{"formula": "Cr₃N", "sg": "P6₃22", "xc": "GGA-PBEsol", "formation energy [eV/atom]": -0.37}
{"formula": "ZrBi₂", "sg": "Pnnm", "xc": "r2SCAN+rVV10", "bulk modulus [GPa]": 78}